DFT results

According to r2SCAN, Fe₃Pt₄Si (space group I4/mmm) has an energy of formation of -0.36 eV/atom.

At the PBEsol level, Sr₃Hg₂Sn₂ (space group Immm) shows an energy of formation of -0.60 eV/atom.

According to MACE-MPA-0 (machine-learned potential), Lu₂AlNbO₇ (space group Cm) (-0.8% biaxial strain in the (001) plane) has a volume of 14.3 Å³/atom.

At the HSE06 level, Sr2PtAuGa12 (space group I4/mmm) (+1% biaxial strain in the (100) plane) shows a volume of 20.2 Å³/atom.

According to r2SCAN, HfWMn4 (space group F-43m) (+1.5% uniaxial strain along [111]) has a volume of 13.0 Å³/atom.

According to PBEsol, Ag₂MgSnSTe₃ (space group Cc) has an energy of formation of -0.32 eV/atom.

At the vdW-DF-cx level, Pb₂CdO₂I₂ (space group C2/m) shows an energy of formation of -1.30 eV/atom.

At the PBEsol level, RuCo₄Si₅ (space group Cmmm) shows a lattice constant a of 3.896 Å, a lattice constant b of 19.30 Å, a lattice constant c of 2.892 Å, a density of 7.287 g/cm³ and a mean distance to the nearest neighbour of 2.375 Å.

According to PBEsol, Ni₅PbAs (space group P4/mmm) has an elastic constant C33 of 223.2 GPa, an elastic constant C44 of 53.60 GPa, a Poisson's ratio (Hill average) of 0.380, a longitudinal speed of sound in a polycrystal of 4.718 km/s, a transverse speed of sound in a polycrystal of 2.073 km/s and an elastic Debye temperature of 295.8 K.

At the PET-MAD-S 1.6 (machine-learned potential) level, CaTl2I4 (space group C2/m) shows a volume of 42.2 Å³/atom.

At the PBEsol level, VPt₂Al₄ (space group R3̄m) (remark: not the ground state) shows a lattice constant a of 4.255 Å, a lattice constant c of 20.50 Å, a density of 8.512 g/cm³, a mean distance to the nearest neighbour of 2.546 Å, a shortest distance from Pt to its first shell of neighbours of 2.525 Å and a longest distance from Pt to its first shell of neighbours of 2.953 Å.

At the r2SCAN level, a two-dimensional crystal of USbAsO₆ (remark: doubtful) shows an ionization energy of 6.56 eV.

At the MACE-MPA-0 (machine-learned potential) level, BaSr₃Pt₄Te₄ (space group C2/m) (+1% uniaxial strain along [010]) shows an energy relative to the unstrained cell of 0.442 meV/atom and a uniaxial stress, positive in tension of 0.512 GPa.

At the rev-vdW-DF2 level, vanadium(IV) selenide (space group R3̄m) (on the lattice of SnSe2) shows a net moment of 0.39 μB/atom.

At the BEEF-vdW level, InAl₃SbAs₃ (space group Pmm2) shows a volume of 26.8 Å³/atom.

At the rev-vdW-DF2 level, Au₂ClF₃ (space group C2) (+5.4% shear strain between [001] and [010]) (remark: doubtful: the gap is so narrow that the bands may be crossed or inverted) shows a calculated band gap of 0.14 eV.

According to PET-OMat-S (machine-learned potential), Ru₃Pt₂NiAl₂ (space group P4/mmm) has a volume of 13.8 Å³/atom.

According to SCAN+rVV10, ScAgTiSe₄ (space group Imma) (on the lattice of ScAgZrSe4) (remark: doubtful: the gap is so narrow that the bands may be crossed or inverted) has a calculated band gap of 0.11 eV.

At the r2SCAN level, TaPd₃Rh₅ (space group Imm2) shows a density of states within about 0.2 eV of the Fermi level of 1.008 states/eV per atom.

According to LDA, CrIr₃ (space group Pm3̄m) (+0.75% uniaxial strain along [111]) has a density of states within about 0.2 eV of the Fermi level of 0.737 states/eV per atom, a mean Fermi velocity of 5.610 10⁵ m/s, a spin polarisation near the Fermi level of 34.67 %, a largest spin moment on one atom of 1.341 μB, an energy relative to the unstrained cell of 1.615 meV/atom and a uniaxial stress, positive in tension of 5.226 GPa.

At the PBEsol level, rubidium lead trichloride (space group R3̄) (+1.6% biaxial strain in the (11-20) plane) shows a volume of 35.8 Å³/atom.

At the r2SCAN level, uranium monoantimonide (space group Fm3̄m) shows a density of states within about 0.2 eV of the Fermi level of 1.072 states/eV per atom, a mean Fermi velocity of 1.460 10⁵ m/s, a spin polarisation near the Fermi level of 83.81 % and a largest spin moment on one atom of 2.737 μB. Measurements on it find an ordered moment of 2.82 μB (for U, antiferromagnetic).

According to HSE06, Cu₂Zn₂SSe₃ (space group Cmmm) (remark: doubtful: it includes the strain energy of another functional's geometry) has an energy of formation of -0.27 eV/atom.

At the r2SCAN+D3(BJ) level, C₂₀H₂₀F₆O₄PS₁₂ (space group P1̄) shows a longest distance from H to its first shell of neighbours of 1.096 Å.